DFT results

* bare amorphous HfO2, etch step CHF3(g) → CF2 (near the surface, with no covalent bond to it) + F (on 1 Hf) + H (on 1 O) (CHF3 breaking its C-F bond), 1.19 nm² cell: ωB97M-V//r2SCAN+rVV10 (remark: not checked against measurements; one patch of a glass that a learned potential made) activation energy from the adsorbed state 0.62 eV, energy of the TS referenced to the separated reactants -0.27 eV, Ea,rev 0.50 eV
* Si, diffusion of interstitial Ta, path: the lowest for long-range travel, charge +1: DFT-PBEsol (remark: the same calculation in r2SCAN missed its lab check) activation volume for migration (positive when the barrier increases with pressure) 12.8 Å^3, lowest slope of migration energy vs. tensile biaxial strain in the (001) plane among hop orientations -94 meV/%, strain derivative of the migration barrier for biaxial strain in the (001) plane (tensile positive), maximum over orientations -83 meV/%, (∂Em/∂ε)_min over orientations, uniaxial stress along [110], tension positive -82 meV/%, max. dE_m/dε over orientations (uniaxial stress ∥ [110], tensile ε > 0) -5 meV/%
* InGaZnO4 in the amorphous phase, O atom (bonded to 2 In and 1 Ga; 3.87 Å from the defect) at interstitial H (charge -1; as H on metal; nearest metals Ga at 1.6 Å, Ga at 2.6 Å, In at 2.7 Å, Zn at 2.9 Å and Ga at 3.0 Å): DFT (r2SCAN) (remark: such values missed their lab check; a learned potential made the glass; usually not the lowest form at this charge) C_Q(¹⁷O) 5.20 MHz, EFG tensor asymmetry 0.11
* NH3 adsorbed on Ru(0001) precovered with 2.0 tmm per nm², 1.02 nm² cell, tmm: trimethylenemethane: r2SCAN+rVV10//rev-vdW-DF2 (remark: the same calculation in rev-vdW-DF2 missed its lab check on clean surfaces) ΔE_ads (negative for stable adsorption) -0.92 eV, change in E_ads with respect to the pristine surface (positive = less strongly bound) 0.38 eV
* tBuNH2 adsorbed on bare Mo(110), molecular adsorption, coverage 0.89 nm⁻²: vdW-DF2 (remark: the same calculation in r2SCAN+rVV10 missed its lab check) binding energy to the surface (negative if bound) -1.00 eV
* dried amorphous SiO2, with strained, exposed Si and 1.4 free OH per nm², C atom (in C5H13AlO; bonded to 3 H and C; one of 2 alike) of reacted AlMe2(OiPr) (inserted into a surface Si-O bond), coverage 0.69 per nm²: r2SCAN ΔSCF on r2SCAN+rVV10 geometries (remark: its lab check passed, but had no case like this; one small patch, and a learned potential made the glass; the surface is metastable, as it has a lower form; other products may be lower) C 1s XPS peak position on a binding-energy scale zeroed at the adsorbate-free surface's vacuum level and calibrated with one measured line 291.19 eV
* B-Nb2O5 in C2/c, Cl on O's site, on the 8f site with 2 Nb neighbours at a mean 1.94 Å, with the pure elements as reservoirs: rev-vdW-DF2 with HSE06 band edges (remark: not converged with the cell's size; not checked against measurements) formation energy with the Fermi level at midgap 1.59 eV, favored charge state for the Fermi level at the gap center 1 e
* AlN, Ga at the Al position, neutral defects, 1 × 10²⁰ cm⁻³, directionally averaged: PBEsol (partly with r2SCAN force constants) + T-matrix and Boltzmann transport (remark: the same calculation in r2SCAN missed its lab check) κL reduction at 300 K 46 %, defect contribution to the thermal resistivity at 300 K 2.7 m K/kW
* Rh(CH3C(O)CC(CH3)O)(acac)2 adsorbed on Al/Rh-terminated RhAl(110), acac: acetylacetonate: rev-vdW-DF2 (remark: this method missed its lab check; the surface itself rearranges; close to its periodic image, so may depend on the cell's size) formation energy taking Rh(s), CH4(g), H2O(g) and H2(g) as the reference states 13.77 eV
* m-O2Zr, Fe at the Zr position, minimum-energy configuration at every charge state: hybrid DFT (HSE06) (remark: not checked against measurements) ε(-/2-) − Ev 3.47 eV, pressure coefficient of the (-1/-2) transition level relative to the valence band maximum 26 meV/GPa, pressure coefficient of the depth of the (-1/-2) charge transition level below the conduction band edge -30 meV/GPa
* 4H-SiC in P63mc, Zn on Si's site, 4H polytype, charge +1, spin 3/2, on the hexagonal site of Si, about C3v symmetry: hybrid DFT (HSE06) sum of C atomic spin populations 2.66 electrons, sum of Si atomic spin populations 0.11 electrons, sum of Zn atomic spin populations 0.23 electrons
* bare α-Al2O3 (0001) substrate, N atom (bonded to 2 C, and to Al of the surface) of intact adsorbed pyridine, areal coverage of 0.73 per square nanometer: r2SCAN ΔSCF on r2SCAN+rVV10 geometries (remark: not checked against measurements) initial-state part of the N 1s shift (relative to N bonded to 2 C in gaseous pyridine) 2.36 eV
* P in place of one Mo atom 5.0 Å below the Si-terminated tetragonal MoSi2(112) surface: rev-vdW-DF2 Δz of P from the topmost clean-surface atoms (positive outward) -4.85 Å, off-site displacement of P 0.71 Å, r(P–nearest Si) 2.26 Å, r(P–nearest Mo) 2.74 Å, atoms-in-molecules (AIM) charge of phosphorus -0.90 e, max. host atom displacement 0.34 Å
* Si2W in I4/mmm, no. 139, dissolved La, rich limits from the elemental reference phases or the onset of spontaneous vacancy formation, neglecting secondary compound phases: DFT (r2SCAN) (remark: this method missed its lab check; may not be converged with the cell's size; this route is in doubt) activation energy for Si-vacancy-mediated diffusion at equilibrium under W-rich conditions, referenced to the most stable site 1.07 eV, equilibrium activation energy Q for diffusion via Si vacancies in the Si-rich limit, measured from its lowest-energy site 1.73 eV
* second transition state in the aqueous oxidation of the Si-Si bond of Si(OH)3-SiH2OH (a cluster model of silicon) by HO2⁻, 3 further explicit waters, etchant at 1 mol/L, multistep oxidation; at this point: Si-O forms and Si-O breaks: ωB97M-V/SMD//B3LYP-D4 Si–Si(leaving group) Wiberg bond index 0.86, IAO net charge q(Si) of the central atom 1.47 e, partial charge on the leaving silicon from intrinsic atomic orbital analysis 0.75 e, Wiberg bond index (WBI) for the incipient Si–O bond 0.23
* the reaction WOCl4* + AlH2* → WOCl3* + AlH2Cl* on W(110): harmonic transition-state theory on optB88-vdW//rev-vdW-DF2 (remark: the same calculation in rev-vdW-DF2 missed its lab check on barriers; close to its periodic image, so may depend on the cell's size; the barrier may be far too high, as the path may not begin at the reactant's lowest pose; only an estimate, as no saddle converged) 200 °C forward rate constant per site at unit coverages, log10(k/s⁻¹) 7.1, 300 °C forward rate constant per site at unit coverages, log10(k/s⁻¹) 8.2, 400 °C forward rate constant per site at unit coverages, log10(k/s⁻¹) 9.0, 300 °C reverse rate constant per site at unit coverages, log10(k/s⁻¹) -3.1
* N-vacancy defect near the interface between Si3N4 and Si(001), 3.2 Å deep in the a-Si3N4 layer measured from interface 1, bonded to 3 Si: hybrid DFT (HSE06) (remark: one site in one model; the defect moves or rebonds away from this site) total spin magnetization in charge state -1 0.00 μ_B, shortest Si–Si internuclear distance across the vacancy with defect charge q = -1 2.26 Å
* e + RuF2Cl → Cl + RuF2+ + 2e (dissociative ionization, gas phase): r2SCAN-D4//ωB97X-D3(BJ) (remark: not checked against measurements) 0 K thermochemical threshold energy 12.97 eV
* (0001) face of bare cobalt, ordered monolayer of the phosphonic acid C12H27O3P (R-PO(OH)2 → RPO3H* + ½ H2, R = dodecyl), molecules packed at 3.17 per nm², 1 to a cell: r2SCAN+rVV10 on rev-vdW-DF2 geometries (remark: not checked against measurements) SAM formation energy per molecule vs the unfunctionalized surface and gas-phase precursor (negative if exothermic) -2.71 eV, bare-surface work function Φ0 5.11 eV
* gaseous SnCl2(OiPr)⁺, singlet, cation of: dichloro(isopropoxo)tin: ωB97X-D3(BJ) (remark: the ion is at best metastable) zero-point vibrational energy 2.755 eV
* e + SnOI → O + SnI+ + 2e (dissociative ionization, gas phase): r2SCAN-D4//ωB97X-D3(BJ) (remark: not checked against measurements) 0 K thermochemical threshold energy 10.62 eV
* beta-Si3N4 in P63/m, Hf on Si's site, in its lowest form at each charge: DD-r2SCAN (remark: not checked against measurements) relaxation volume in charge state 0 12.1 Å^3, strain derivative of the formation energy in charge state 0 under tensile biaxial strain in the (001) plane -262 meV/%, rate of change of the formation energy with uniaxial-stress tensile strain along [100], q = 0, lowest value over orientations -128 meV/%, maximum ∂E_form/∂ε over orientations, uniaxial tension along [100] with lateral relaxation, charge state 0 -49 meV/%
* reaction N2* → 2 N* on Si-terminated TiSi(210) (axes b < c < a): harmonic transition-state theory on rev-vdW-DF2 (remark: this method missed its lab check on barriers) decadic logarithm of the forward rate coefficient in s⁻¹ at 200 °C 2.9, decadic logarithm of the forward rate coefficient in s⁻¹ at 300 °C 4.4, decadic logarithm of the forward rate coefficient in s⁻¹ at 400 °C 5.4, 300 °C reverse rate constant per site at unit coverages, log10(k/s⁻¹) -9.3, base-10 logarithm of the reactive sticking coefficient at 300 °C -5.0
* Ga4Pt13Y6 in Im-3m, no. 229, r2SCAN lattice parameters and atomic positions: LAK + Boltzmann transport with a constant mean free path (remark: the same calculation in r2SCAN missed its lab check; the mean Hall coefficient's sign depends on the scattering that is assumed) ordinary low-field Hall coefficient RH at 295 K (negative for electrons) 0.001 ×10⁻¹⁰ m³/C